Computed values

At the r²SCAN level, the (001) facet of orthorhombic zirconium tantalum germanide (Zr$_{2}$TaGe$_{6}$) [#21] (6.9 Å film) shows an E$_{surf}$ of 1.58 J/m^2.

At the r²SCAN+D3(BJ) level, Hg$_\text{Ag}$ in trigonal calcium silver sulfide (CaAg$_{2}$S$_{2}$) [#164] (1 in 18) shows a total spin magnetic moment of the cell of 0.926 Bohr magnetons and a maximum atom-resolved spin moment of 0.192 Bohr magnetons.